Q: What does r2SCAN+rVV10 give for W_n (n = 6) on bare rutile-phase TiO$_{2}$(110) (lowest-energy 2D structure, lying flat) (remark: depends on the slab's thickness; the flat form isn't level)?
A: The shortest W-W distance in the cluster is 2.38 Å, the shortest distance to a surface O atom is 1.95 Å, the cluster charge by Bader (QTAIM) partitioning is 3.29 e, the net spin magnetisation of the cluster by Hirshfeld partitioning is 0.1 μ_B and the cluster–support adhesion energy, E$_{adh}$ (gas-phase cluster fixed in the adsorbed geometry as reference, positive for binding) is 13.16 eV.

Q: What does r2SCAN+rVV10 give for a cluster of 3 W atoms on graphene (lowest-energy 2D structure, lying flat)?
A: The shortest W-W distance in the cluster is 2.31 Å, the shortest distance to a surface C atom is 2.20 Å, the cluster charge by Bader (QTAIM) partitioning is 1.23 e, the net spin magnetisation of the cluster by Hirshfeld partitioning is 1.2 μ_B and the cluster–support adhesion energy, E$_{adh}$ (gas-phase cluster fixed in the adsorbed geometry as reference, positive for binding) is 1.99 eV.